Computed values

rev-vdW-DF2 gives RhH(PF3)* → RhH* + PF3* on Al/Rh-terminated RhAl(110) (remark: the barrier may be too low, as DFT didn't follow the whole path; an earlier saddle may be higher) a r(Rh···F) of the scissile bond in the transition structure of 3.44 angstrom, a magnitude of the imaginary frequency at the transition state in the rigid-slab approximation of 24 cm^-1, a net Bader charge of the adsorbate at the transition state of -0.72 e and a ZPE(TS) − ZPE(reactant state) of -0.03 eV.